compound & space group & theory & magnetic anisotropy constant [MJ/m³] & magnetic anisotropy energy [meV per magnetic atom] \\
\hline
Cs$_{2}$CuVCl$_{6}$ & P-3m1 & r2SCAN with spin–orbit coupling & -0.28 & -0.45 \\